{"compound": "diamond cubic Si", "system": "niobium interstitial defect (Nb_i), μ_tot(q = +1) = 2 μB, μ_tot(q = 0) = 1 μB", "method": "DD-r²SCAN", "offset ΔQ of the potential energy curve minima for charge states +1 and 0 [amu^½ Å]": 1.03, "peak atomic displacement for the +1/0 charge-state pair [Å]": 0.07}
{"compound": "clean TiN(100) surface", "system": "bis(ethylcyclopentadienyl)ruthenium adsorbed on a full inhibitor layer of acetylacetone (enol) (bound by Hacac → C5H7O2* + ½ H2; 3.4 per nm²), less one molecule per cell,, A = 1.78 nm², P = 10 Pa", "method": "transition-state theory on r²SCAN+rVV10", "remark": "not checked against measurements; its electronic state is in doubt; with estimated vibrations", "log10 θ_eq of the intact molecule at 250 °C, neglecting reactions": -9.1}
{"compound": "amino-functionalized HfO2(001) (monoclinic phase, μ-NH2 coverage 3.8/nm², μ-OH coverage 3.8/nm²)", "system": "reaction NH2* + aniline → NHPh* + NH3, simulation cell cross-section 1.06 nm²", "method": "rev-vdW-DF2//r²SCAN+rVV10", "remark": "not checked against measurements; the slab has a lower form", "ΔE, separated reactants → adsorbed products [eV]": -0.07, "E(separated products) − E(separated reactants) [eV]": 0.17, "product desorption energy [eV]": 0.24}
{"compound": "HfO2/SiO2 bilayer on (001)-oriented Si0.75Ge0.25 epitaxially strained to the Si lattice", "system": "Si atom (bonded to 1 O at 1.69 Å and 2 Ge at 2.46 to 2.47 Å; 0.0 Å from the defect's centre; at the Si0.75Ge0.25/SiO2 interface at the channel's lower face) at a Si dangling bond (backed by two Ge and one O) (charge -1; at the Si0.75Ge0.25/SiO2 interface at the channel's lower face) in a stack", "method": "HSE06 ΔSCF", "remark": "atoms' shifts narrowly missed their lab check; one small model of the interface; the alloy is an ordered stand-in; the frozen core made Si's shifts 12% too large in test molecules", "ΔBE (Si 2p, same atom, with defect minus without) [eV]": -1.48}
{"compound": "Ruddlesden-Popper Ba4Sn3O10", "system": "stress-free, space group I4/mmm, the ideal Ruddlesden-Popper cell's axes a ≤ b", "method": "PBEsol on r²SCAN+rVV10 geometries", "remark": "not checked against measurements", "average Born effective charge of O along the a axis [e]": -2.41, "mean O BEC along b [e]": -2.41, "avg. O Born effective charge (BEC, cc component) [e]": -2.37}
{"compound": "InAl7N8", "space_group": "Cm", "system": "germanium dopant on an aluminum site (Ge_Al), chemically ordered alloy, 4b position with a first shell of 4 N at a mean radius of 1.89 Å, each μ fixed at its elemental-phase value", "method": "r²SCAN with HSE06 band edges", "remark": "not checked against measurements", "energy of defect formation with the Fermi level at the gap centre [eV]": 2.59, "most stable charge state with the Fermi level at midgap [e]": 1}
{"compound": "CH3O on the Ru/Si-terminated CsCl-type RuSi(110) surface", "method": "rev-vdW-DF2", "remark": "this method missed its lab check", "ΔE_f (vs. CH4(g), H2O(g), H2(g)) [eV]": 0.63}
{"compound": "a-Ga-Zn-O (cation ratio Ga:Zn = 1:1)", "system": "Ga atom (neighbours O at 1.83, 1.83, 1.84 and 1.88 Å; nearest metal Zn at 2.95 Å; 4.49 Å from the defect) at an O vacancy (charge +1; the missing O was bonded to 2 Ga and 1 Zn; nearest metals Zn at 1.5 Å, Ga at 1.8 Å, Ga at 3.0 Å, Ga at 3.1 Å and Ga at 3.3 Å)", "method": "HSE06 on r²SCAN geometries", "remark": "a learned potential made the glass; this form is never the stable one in HSE06", "s-channel spin population in the atom's projector augmented-wave sphere [electrons]": 0.003, "p-electron spin moment of the atom within its PAW sphere [electrons]": 0.004, "d-orbital spin population in the atom's PAW sphere [electrons]": 0.002}
{"compound": "hydrogen interstitial (H_i) in a-In-Ga-Zn-O with In:Ga:Zn = 2:1:3", "method": "DFT-r2SCAN", "remark": "a learned potential made the glass; not checked against measurements; the RPA puts such levels lower in energy", "intersite standard deviation of the (+1/-1) level position (hydride centres only in the -1 state) [eV]": 0.17}
{"compound": "Cu at the [1-210](20-21) STGB in hcp Ru (tilt axis [1-210], boundary plane (20-21))", "system": "most favorable segregation site, 1 solute per 0.72 nm²", "method": "DFT-r2SCAN", "closest Cu-Ru separation at the solute atom [Å]": 2.68, "q_Bader of the Cu solute [e]": 0.08, "atomic volume of the Cu solute (Voronoi) [Å^3]": 14.9}
{"compound": "gaseous FeI2(CO)4⁺", "system": "doublet, rearranged, cation of: tetracarbonyldiiodoiron", "method": "ωB97X-D3(BJ)", "closest Fe-I distance [Å]": 2.571, "closest Fe-C distance [Å]": 1.852}
{"compound": "SiO2 (amorphous, surface OH: 4.1 nm⁻²)", "system": "band of the antisymmetric C-H stretch of CH3 bonded to Si (6 modes per cell) at the reacting site after the step O-H* + SiMe3(OEt) → O-SiMe3* + EtOH, supercell cross-section 1.5 nm²", "method": "rev-vdW-DF2", "remark": "not checked against measurements; one small patch, and a learned potential made the glass; the product may have lower forms", "I_IR per cell (E ⊥ surface) [km/mol]": 8.3}